DFT results

formula & symmetry & theory & electronic density of states near the Fermi level (within about 0.4 eV) [states/eV per atom] \\
\hline
HfPt$_{7}$ & Fmmm & GGA-PBEsol & 0.836 \\
Rh15IrPt20 & Cm & HISS & 1.014 \\